First-principles data

Task: estimate the DFT (LDA) result for NiCa4O3 (space group No. 99).
Answer: net magnetic moment μ 0.00 μB per atom

Q: What does r2SCAN+U give for ilmenite-type MnMgO3 (remark: without scattering by spins)?
A: The BTE-calculated LTC along the a axis at 300 K using r2SCAN+U is 24.46 W/(m·K), the b-axis κL at 300 K from the phonon BTE with r2SCAN+U is 24.46 W/(m·K), the r²SCAN+U Boltzmann transport lattice thermal conductivity κ_lat along [001] at 300 K is 18.34 W/(m·K), the r2SCAN+U Boltzmann-transport lattice thermal conductivity κl along the highest-κ direction at 300 K is 24.46 W/(m·K) and the average lattice thermal conductivity of the isotopically pure crystal at 300 K (BTE, r2SCAN+U) is 22.73 W/(m·K).

Q: What does DFT-r2SCAN give for the (110) surface of Cr2Zr (space group No. 141)?
A: The surface energy σ is 2.05 J/m^2.

Task: estimate the DFT-r2SCAN result for Rh4InY3O12 (space group No. 6).
Answer: volume per atom 11.3 Å³/atom

Q: What does DFT-r2SCAN give for Fe2BiGdO6 (space group No. 26)?
A: The ρ_calc is 8.13 g/cm3, the signed distance to the hull of all other phases (positive above) is 20 meV atom⁻¹ and the cohesive energy is 5.37 eV per atom.

Task: estimate the RPBE against the same mixture relaxed again result for W2BaLi2O8 (space group No. 15) (compare: mixture).
Answer: ΔE_RPBE vs. competing-phase mixture 16 meV atom⁻¹

Q: What does DFT (LDA) give for the (10-11) surface of Ω-MoU2?
A: The surface energy σ is 2.51 J/m^2.

Q: What does DFT-r2SCAN give for InY3Te6 (space group No. 146)?
A: The volume per atom is 35.2 Å³/atom.

Q: What does DD-r2SCANH with spin-orbit coupling give for SiI2 (space group No. 166)?
A: The calculated bandgap energy is 2.30 eV.

Q: What does DFT-r2SCAN give for MgNa3N (space group No. 129)?
A: The ρ_calc is 1.59 g/cm3, the signed distance to the hull of all other phases (positive above) is 133 meV atom⁻¹, the cohesive energy is 2.13 eV per atom and the total DOS at the Fermi energy is 0.21 per eV per atom.

Q: What does DFT-HSE06 give for Ga4CuAs3Se2 (space group No. 119)?
A: The calculated min. direct gap is 0.96 eV, the ρ_calc is 5.32 g/cm3 and the signed distance to the hull of all other phases (positive above) is 9 meV atom⁻¹.

Q: What does r2SCAN+rVV10 give for Be3TeSe2 (space group No. 144)?
A: The ΔEf is -0.75 eV per atom.